Compound; Space group; System; Functional; Remark; Result
chromium-doped ZrO2 in the polar Pca2_1 phase, Cr on 6.25% of cation sites with compensating V_O on 1.56% of O sites; -; stress-free, one quasi-random Zr30Cr2O63 cell; r²SCAN+rVV10; -; "cell volume normalized per cation site 33.66 Å³; mean polar displacement of the anions from their fluorite sites 0.262 Å; M_tot per cell (spin only, FM start) 6 μ_B"
ZrO2:Ta,N (P21/c monoclinic) with 12.5% cation-site Ta and 6.25% anion-site N; -; stress-free, one quasi-random Zr28Ta4O60N4 cell; PBEsol; -; "mean static k value at fixed strain 21.9; minimum principal static dielectric constant (clamped, constant strain) 17.7; intermediate principal component of the static permittivity tensor (clamped) 23.7; largest principal low-frequency dielectric constant, clamped (fixed strain) 24.3"
wurtzite GaN; P63mc; Ti on Ga's site, charge +1, no free-carrier scattering, 1e20 defects/cm³, averaged over directions; HSE06 (partly with r²SCAN force constants) + T-matrix and Boltzmann transport; "the same calculation in r2SCAN missed its lab check on dopants that give free carriers; from a small supercell, whose images affect the defect strongly"; lattice thermal conductivity κ_L at 300 K in the mass-only approximation for defect scattering 206 W m-1 K-1
InGaZnO4; P2/m; technetium incorporated on the gallium sublattice, Ga and Zn ordered in rows, charge +2, spin 1, about Cs symmetry, nucleus: O with 1 Tc at 1.78 Å and 2 Zn at 2.09 Å, 1.78 Å from the atom with the most spin; HSE06; -; p-projected spin magnetization within the atom's PAW sphere 0.070 electrons
β-Ga2O3 (C2/m) with 4.17% Ge occupancy of the Ga sublattice (N_Ge = 1.6×10²¹ cm⁻³); -; periodic array of neutral dopants, site beside 4 O, at the undoped r2SCAN lattice, site symmetry m, no spin-orbit coupling; HSE06 on r²SCAN geometries; "not checked against measurements; another form is close in energy, and other methods may prefer it"; "energy of the lowest VBM-derived level in the doped crystal relative to the undoped VBM -0.082 eV; weight of the lowest split VBM level in the spectral function 26 %; dopant-induced energy shift of the second-lowest-lying state split from the valence-band edge -0.034 eV; spectral weight (SW) of the second lowest of the levels split from the top of the valence band 66 %"
amorphous SiO2 with 4.1 OH/nm²; -; "WF6 adsorbed on a full inhibitor layer of acetic acid (bound by AcOH + OH* → C2H3O2* + H2O; 3.4 per nm²), 1.45 nm² cell"; transition-state theory on r²SCAN+rVV10; "not checked against measurements; one patch of a glass that a learned potential made; the slab has a lower form; with estimated vibrations"; decadic logarithm of the molecular desorption rate constant in s⁻¹ at 250 °C 12.5
reaction Ni(CH2CHCH2)Cp(g) + 1.089 AlH(CH3)2(g) → NiAl(s) + 0.08929 AlCp(g) + 1.946 CpH(g) + 11/4 H2(g); -; -; r²SCAN+rVV10//rev-vdW-DF2; this method missed its lab check, putting depositions too far uphill; "electronic energy of reaction -0.52 eV; reaction free energy at 200 °C with each gas at 1 bar -2.08 eV; reaction free energy at 300 °C with each gas at 1 bar -2.33 eV; reaction free energy at 400 °C with each gas at 1 bar -2.58 eV"
the gas-phase dissociative ionization e⁻ + WF5(NEt2) → WF4(NEt2) + F⁺ + 2 e⁻; -; -; r²SCAN-D4//ωB97X-D3(BJ); not checked against measurements; 0 K thermochemical threshold energy 22.36 eV
entrance-channel complex of the gas-phase HfI4 + SiH3 → HfI3 + SiH3I abstraction; -; doublet; PW6B95-D3(BJ)//ωB97X-D3(BJ); "not checked against measurements; strong spin-orbit coupling is left out"; ΔH_298 with respect to the isolated reactants -50.2 kJ mol⁻¹
gas-phase ion-pair formation e⁻ + SiMeI2 → SiMeI⁺ + I⁻ + e⁻; -; -; ωB97M-V//ωB97X-D3(BJ); not checked against measurements; 0 K thermochemical threshold energy 7.13 eV
bare Ru(0001); -; "reaction Ru(cymene)(chd) → Ru(cymene)* + chd* (Ru(cymene)(chd) = (1,3-cyclohexadiene)(p-cymene)ruthenium) at a full inhibitor layer of acetic acid (bound by AcOH → C2H3O2* + ½ H2; 7.6 per nm²), less one molecule per cell,, 1.57 nm² cell, gas at 10 Pa"; transition-state theory on rev-vdW-DF2//r²SCAN+rVV10; "not checked against measurements; a surface atom is drawn up, over an unknown barrier; from a constrained structure, not a true saddle; its electronic state is in doubt; the final products' energy is unknown; with estimated vibrations"; "log10 of the net turnover frequency in s⁻¹ at 150 °C, neglecting competing reactions -85.5; log10 of the net turnover frequency in s⁻¹ at 250 °C, neglecting competing reactions -69.7; log10 of the net turnover frequency in s⁻¹ at 350 °C, neglecting competing reactions -58.9"
amorphous mixed oxide of indium, gallium and zinc in the atomic proportions 2:1:3; -; In atom (bonded to 6 O at 2.08 to 2.32 Å), defect-free, quenched sample 2; r²SCAN with semicore states; "such values missed their lab check, which had only other elements; a learned potential made the glass"; C_Q(¹¹⁵In) 211 MHz
Ti at the bcc Mo Σ19 (116)[1-10] symmetric tilt boundary; -; substituting for Mo 2.7 Å from the boundary plane, one solute atom per 0.61 nm²; r²SCAN; this method missed its lab check; solute segregation energy, referenced to a substitutional site in bulk Mo (negative values favour segregation) 0.14 eV
lutetium-doped HfO2 in the polar Pca2_1 phase, Lu on 18.8% of cation sites with compensating V_O on 4.69% of O sites; -; stress-free, one quasi-random Hf26Lu6O61 cell; PBEsol; "not checked against measurements; the polar phase is strongly distorted; a more distorted form of the stress-free polar phase is lower"; calculated E_gap (counting any defect levels) 4.01 eV
Si(111) with each surface Si atom capped by one hydrogen atom; -; reaction Si-H* + AlCl3 → Si-AlCl2* + HCl (ligand exchange on a hydrogen-ended surface), 1.15 nm² cell; transition-state theory on rev-vdW-DF2//r²SCAN+rVV10; not checked against measurements; "log10(k/s⁻¹) from the adsorbed state at 300 °C 0.5; log10(k/s⁻¹) from the adsorbed state at 400 °C 2.3"
Mo2CoB2; Immm; r2SCAN structure, axes a < b < c; PBEsol + Boltzmann transport with a constant mean free path; the same calculation in r2SCAN missed its lab check; "apparent carrier concentration from the magnitude of the mean Hall coefficient at 295 K 15.0 ×10²² cm⁻³; Hall mobility at 295 K normalized to a 1 nm mean free path 0.389 cm2/V·s"
hydrogenated a-SiCN containing 39 atom % H (Si36N22C28H54 supercell); -; reaction Si-N + NH3 → Si-NH2 + H-N of one molecule with one Si-N bond, at one 1.72 Å bond picked as typical, with the attacked Si bonded to 3 N and 1 C, and the leaving N to 1 H and 2 Si at angles of 118° and 128° to the bond, at the transition state; r²SCAN+rVV10; "the glass is a bond-switching model; other bonds change too; the highest of 2 saddles"; "Si–N distance (attacked atom to leaving atom) 1.84 Å; Si–N distance (attacked atom to the molecule's N) 2.69 Å; N–H distance (N from the molecule, H the transferred atom) 1.96 Å; interatomic distance between the departing N and the migrating H 1.04 Å"
unsupported 5-cation-layer Hf0.5Zr0.5O2 (-111) slab cleaved from the monoclinic P21/c phase; -; Hf and Zr in alternate planes, with 1 NH3 taken up on each face per 44 Å² cell; r²SCAN+rVV10; not checked against measurements; "relative change in interlayer spacing from the bulk value for cation layers 1 and 2 (layer 1 at the surface, mean of the two faces) 0.3 %; relative change in interlayer spacing from the bulk value for cation layers 2 and 3 (layer 1 at the surface, mean of the two faces) -0.1 %"
the aqueous cleavage of the In-O bond of In(OH)2(H2O)-OIn(OH)2(H2O) (a cluster model of In2O3) by two HF; -; 3 further explicit waters, etchant at 1 mol/L, its parts already together, an alternative to the lowest path found, a path on which the metal first binds the new group; ωB97M-V/SMD//B3LYP-D4; "this method missed its lab check; the metal has fewer neighbors than in many solids, so may react far more easily than its film; the metal may hold too few waters; ωB97M-V's barriers on metals are below measured ones; forms with a further bridge, which can be much lower, were left out"; activation free energy at 25 °C (largest rise from the reactants or any earlier minimum) 42.4 kJ mol⁻¹
gas-phase reaction MoCl4 + SiH4 → MoHCl3 + SiH3Cl; -; -; r²SCAN-D4//PBE0-D3(BJ); not checked against measurements; reaction enthalpy at 298 K 31.0 kJ mol⁻¹
gas-phase reaction Ge(OtBu)4 + H2S → Ge(OtBu)3(SH) + tBuOH; -; -; transition-state theory on ωB97M-V//PBE0-D3(BJ); "not checked against measurements; the barrier from the reactants' complex may be much higher"; "log10 of the pseudo-first-order rate coefficient (s⁻¹) at 200 °C under 100 Pa of the co-reactant -9.9; log10 of the pseudo-first-order rate coefficient (s⁻¹) at 300 °C under 100 Pa of the co-reactant -7.8; log10 of the pseudo-first-order rate coefficient (s⁻¹) at 400 °C under 100 Pa of the co-reactant -6.2"
β-Si3N4(0001) surface bearing 6.0 NH2 and 6.0 NH per nm², with adsorbed CH2; -; coverage 0.67 per nm², reacted: CH3 (with H from the surface, on N); RPBE-D3//r²SCAN+rVV10; "not checked against measurements; other products may be lower"; reaction energy for chemisorption from the gas, with reaction at the surface (negative = exothermic) -4.00 eV
gaseous PBr; -; -; ωB97M-V//PBE0-D3(BJ); -; spin multiplicity 2S+1 of the electronic ground state 3
gaseous RuS2; -; name: ruthenium disulfide; r²SCAN-D4//ωB97X-D3(BJ); a ground state's spin is unsure; E_elec(S = 2) − E_elec(S = 1) 0.05 eV
Pt(111), with a quarter layer of O in fcc hollows (2×2); -; "reaction Ru(dmbd)(CO)3 → C9H9O3Ru* + H* (dissociative adsorption; dmbd = 2,3-dimethylbutadiene), 1.07 nm² cell"; r²SCAN+rVV10; its electronic state is in doubt; "q_B(reacting Pt, TS) -0.06 e; q_B(reacting C, TS) -0.07 e; q_B(reacting H, TS) 0.03 e"
amorphous mixed oxide of indium, gallium and zinc in the atomic proportions 10:1:1; -; "In atom (with a share of the trapped electrons; neighbours O at 2.10, 2.19, 2.30, 2.37 and 2.59 Å; nearest metal In at 2.90 Å; 1.7 Å from the defect) at an O vacancy (charge 0; the missing O was bonded to 2 In and 1 Ga; nearest metals In at 1.7 Å, In at 1.8 Å, Ga at 2.2 Å, In at 3.6 Å and Zn at 3.8 Å)"; r²SCAN; "such values missed their lab check, which had only other elements; a learned potential made the glass; it may ionize in a larger cell"; "C_Q(¹¹⁵In) -345 MHz; η (EFG) 0.78"
monoclinic ordered Sc0.125Al0.875N; Cm, No. 8; P in an interstitial position (P_{i}), an ordered alloy; r²SCAN with HSE06 band edges; "a lower state may be missing; the guest may have taken a host atom's site; an unsure finite-size correction; the host's gap may be too narrow"; "(5+/3+) level relative to the valence band maximum 1.31 eV; (5+/3+) level's depth below the conduction band minimum 4.03 eV"
NiCl2(10-14); -; reaction Ni(C2H5)* + Cl* + C2H6(g) → Ni(C2H5)2* + HCl(g) at a top Ni atom (originally bonded to 5 Cl), 1.44 nm² cell; RPBE//r²SCAN+rVV10; "not checked against measurements; another spin state is close in energy; includes a rearrangement of the surface; its electronic state is in doubt"; reaction energy of the ligand's uptake 1.08 eV
bare GaAs (001) slab with a c(4×4)β surface reconstruction; -; reaction As4(g) → As4* (adsorption of a growth species), 1.28 nm² cell; r²SCAN+rVV10; not checked against measurements; adsorption energy (negative values indicate binding) -0.58 eV
1T-PtSe2 (monolayer, free-standing), defect: K adatom; -; -; rev-vdW-DF2; "depends on the cell's size; a carrier spreads over the cell; such values missed their lab check"; "(1+/0) level relative to the valence band maximum 0.95 eV; (1+/0) level's depth below the conduction band minimum 0.36 eV; ε(+1/0) vs. vacuum -4.91 eV; (0/1-) level relative to the valence band maximum 1.66 eV; (0/1-) level's depth below the conduction band minimum -0.36 eV; ε(0/-1) vs. vacuum -4.20 eV"
gaseous WOF2; -; name: difluorooxotungsten; B2GP-PLYP-D3(BJ)//ωB97X-D3(BJ); not checked against measurements; "ionization energy without geometry relaxation 9.30 eV; ionization energy (adiabatic) 9.18 eV; E(neutral) − E(anion) with both at the neutral equilibrium geometry 1.16 eV; electron affinity E(optimized neutral) − E(optimized anion) 1.47 eV; vertical electron detachment energy of the anion 1.89 eV"
Sc-doped monoclinic ZrO2 (P21/c) with Sc on 6.25% of cation sites and charge-compensating vacancies on 1.56% of O sites; -; clamped to the polar phase's (111) plane at 0% biaxial strain, in its own lowest orientation, one quasi-random Zr30Sc2O63 cell; HSE06 on r²SCAN+rVV10 geometries; "not checked against measurements; the monoclinic phase is strongly distorted"; energy referenced to the polar Pca21 film 16.7 meV per formula unit